Simulation summary

According to DFT-PBE, Ru$_2$LaKSe$_6$ in P4/mmm (remark: doubtful) has a density of states within about 0.2 eV of the Fermi energy of 1.046 states/eV per atom.
According to AM05, PbRuAs2 in R3m (at 4 GPa) has a density of states within about 0.2 eV of the Fermi energy of 0.775 states/eV per atom and a mean carrier speed at the Fermi energy of 3.975 10⁵ m/s.
At the DFT-PBE level, InCuF$_4$ in Cmmm (+1.8% [010]/[100] shear strain) (remark: doubtful) shows a density of states within about 0.2 eV of the Fermi energy of 0.251 states/eV per atom and a spin polarisation near the Fermi level of -73.39 %.
At the DFT-PBEsol level, WPb2 in P6222 shows a density of states within about 0.2 eV of the Fermi energy of 0.627 states/eV per atom, a Voigt–Reuss–Hill shear modulus of 38.24 GPa, a Young's modulus E in the Hill approximation of 102.7 GPa, a c$_{11}$ of 145.8 GPa, a c$_{12}$ of 73.38 GPa and a c$_{13}$ of 89.92 GPa.
At the revPBE level, ordered Ga$_{0.5}$Al$_{0.5}$ in P-3m1 (+3.6% isotropic strain within the (0001) plane) shows a density of states within about 0.2 eV of the Fermi energy of 0.383 states/eV per atom.
According to r²SCAN+rVV10, ScN in Fm-3m (in the unit cell of TiN) has a density of states within about 0.2 eV of the Fermi energy of 0.020 states/eV per atom, a Voigt–Reuss–Hill shear modulus of 254.2 GPa, a Young's modulus E in the Hill approximation of 636.4 GPa, a c$_{11}$ of 913.9 GPa, a c$_{12}$ of 184.0 GPa and a c$_{44}$ of 198.8 GPa.
At the PBE+D3(BJ) level, ReTaS$_2$Se$_2$ in P3m1 shows a density of states within about 0.2 eV of the Fermi energy of 0.697 states/eV per atom, a spin polarisation near the Fermi level of 11.70 % and a highest spin moment of any atom of 0.347 Bohr magnetons.
According to rSCAN, TaTiO$_4$ in Cmmm has a density of states within about 0.2 eV of the Fermi energy of 0.470 states/eV per atom, a spin polarisation near the Fermi level of 76.00 % and a highest spin moment of any atom of 0.574 Bohr magnetons.
According to optB88-vdW, Sn$_2$In$_2$Au in I4/mmm (in the unit cell of CuIn$_2$Sn$_2$) has a density of states within about 0.2 eV of the Fermi energy of 0.421 states/eV per atom.
At the rVV10 level, WNbSe$_4$ in P-6m2 (-4.5% [1-100] uniaxial strain) shows a density of states within about 0.2 eV of the Fermi energy of 0.499 states/eV per atom, a strain energy E$_s$ of 20.14 meV/atom and a tension-positive uniaxial stress of -6.440 GPa.
At the DFT-PBEsol level, W$_2$Ta$_2$C$_3$N in Fmm2 (-4.5% isotropic strain within the (001) plane) shows a density of states within about 0.2 eV of the Fermi energy of 0.338 states/eV per atom.
At the PBE+SOC level, Ni$_2$BaAs$_2$ in C2/m (+1.6% biaxial strain in (001), no Poisson relaxation) shows a density of states within about 0.2 eV of the Fermi energy of 0.696 states/eV per atom.
According to DFT-r2SCAN, L12 Rh$_3$Ta has a density of states within about 0.2 eV of the Fermi energy of 0.491 states/eV per atom and a mean carrier speed at the Fermi energy of 5.584 10⁵ m/s.
At the DFT (LDA) level, TaAgP$_2$ in R-3m shows a density of states within about 0.2 eV of the Fermi energy of 0.354 states/eV per atom and a mean carrier speed at the Fermi energy of 3.938 10⁵ m/s.
At the DFT-PBEsol level, Ni$_3$CoGe$_2$Si$_2$ in P4mm (+1.6% [001] uniaxial strain) shows a density of states within about 0.2 eV of the Fermi energy of 0.218 states/eV per atom, a strain energy E$_s$ of 2.622 meV/atom and a tension-positive uniaxial stress of 4.338 GPa.
According to SCAN, B2 AuCd in Pm-3m has a density of states within about 0.2 eV of the Fermi energy of 0.241 states/eV per atom.
At the DFT-PBE level, Ti$_3$CN$_2$ in P-3m1 (+1% isotropic strain within the (11-20) plane) (remark: doubtful: the k-mesh, or the interpolation on it, may be too coarse) shows a density of states within about 0.2 eV of the Fermi energy of 0.398 states/eV per atom.
According to DFT-PBE, β′-RuTa (+1.2% [100] uniaxial strain) has a density of states within about 0.2 eV of the Fermi energy of 1.021 states/eV per atom, a mean carrier speed at the Fermi energy of 4.678 10⁵ m/s, a strain energy E$_s$ of 1.400 meV/atom and a tension-positive uniaxial stress of 2.529 GPa.
According to DFT (LDA), TaRu3 in Pm-3m (+1.5% uniaxial strain along [110], other dimensions held) has a density of states within about 0.2 eV of the Fermi energy of 1.086 states/eV per atom, a mean carrier speed at the Fermi energy of 4.941 10⁵ m/s, a strain energy E$_s$ of 4.655 meV/atom and a tension-positive uniaxial stress of 7.752 GPa.
According to DFT-r2SCAN, NiPdGeSi in Pm has a density of states within about 0.2 eV of the Fermi energy of 0.241 states/eV per atom.
At the DFT (LDA) level, Ga$_2$NiLa in Cmmm (under an applied pressure of 6 GPa) shows a density of states within about 0.2 eV of the Fermi energy of 0.688 states/eV per atom.
According to PBE+D3(BJ), WTaS$_4$ in P-6m2 (+1.5% isotropic strain within the (0001) plane) has a density of states within about 0.2 eV of the Fermi energy of 0.394 states/eV per atom, a strain energy E$_s$ of 6.755 meV/atom and a mean in-plane stress (negative in compression) of 4.050 GPa.
At the DFT-PBE level, Ru$_3$YSi$_2$ in P6/mmm (-3% isotropic strain within the (0001) plane) (remark: doubtful: the k-mesh, or the interpolation on it, may be too coarse) shows a density of states within about 0.2 eV of the Fermi energy of 0.914 states/eV per atom.
According to DFT-PBEsol, D022 VAl3 in I4/mmm has a density of states within about 0.2 eV of the Fermi energy of 0.211 states/eV per atom and a mean carrier speed at the Fermi energy of 2.153 10⁵ m/s.
According to DFT-r2SCAN, GaAgSeTe in Cm (-2.4% [001] uniaxial strain) has a density of states within about 0.2 eV of the Fermi energy of 0.355 states/eV per atom and a mean carrier speed at the Fermi energy of 6.741 10⁵ m/s.
At the DFT-PBEsol level, PbGaTi$_6$ in P-6m2 (under an applied pressure of 8 GPa) (remark: doubtful) shows a density of states within about 0.2 eV of the Fermi energy of 0.794 states/eV per atom.
According to DFT-PBEsol, ordered Hf$_{0.25}$Zr$_{0.25}$Ti$_{0.5}$Si in Pm (-1% isotropic strain within the (001) plane) has a density of states within about 0.2 eV of the Fermi energy of 0.303 states/eV per atom.
At the DFT-PBEsol level, Al$_4$CuRu in P4/mmm (under an applied pressure of 2.5 GPa) shows a density of states within about 0.2 eV of the Fermi energy of 0.339 states/eV per atom.
At the DFT-PBEsol level, Mo$_2$W in P-3m1 (-2.4% [0001] uniaxial strain) shows a density of states within about 0.2 eV of the Fermi energy of 0.561 states/eV per atom, a mean carrier speed at the Fermi energy of 7.510 10⁵ m/s and a tension-positive uniaxial stress of -8.045 GPa.
At the RPBE level, Cd$_2$Sc in Fd-3m shows a density of states within about 0.2 eV of the Fermi energy of 1.098 states/eV per atom.
According to DFT-PBEsol, a 2D sheet of TiSe$_2$ (in the unit cell of TaSe$_2$) has a density of states within about 0.2 eV of the Fermi energy of 0.322 states/eV per atom.
At the PBEsol+SOC level, Cr$_3$Mo in Cmmm shows a density of states within about 0.2 eV of the Fermi energy of 0.763 states/eV per atom and a mean carrier speed at the Fermi energy of 4.798 10⁵ m/s.